Computed values

We ran transition-state theory on rev-vdW-DF2//r2SCAN+rVV10 on the reaction Si-H* + SiHCl3 → Si-SiHCl2* + HCl (ligand exchange on a hydrogen-ended surface) on H-terminated Si(100)-(2×1) with one H per dimer atom (periodic surface cell, 1.18 nm²) (remark: not checked against measurements) and found that its log10 of the rate in s⁻¹ per unoccupied site for gas-phase reactant at 1 Torr crossing the barrier at 100 °C is -18.6, its log10 of the rate in s⁻¹ per unoccupied site for gas-phase reactant at 1 Torr crossing the barrier at 200 °C is -14.3, its log10 of the rate in s⁻¹ per unoccupied site for gas-phase reactant at 1 Torr crossing the barrier at 300 °C is -11.5, its log10 of the rate in s⁻¹ per unoccupied site for gas-phase reactant at 1 Torr crossing the barrier at 400 °C is -9.5, its log10 k (s⁻¹) for barrier crossing from the adsorbed state, 100 °C is -10.7 and its log10 k (s⁻¹) for barrier crossing from the adsorbed state, 200 °C is -5.8.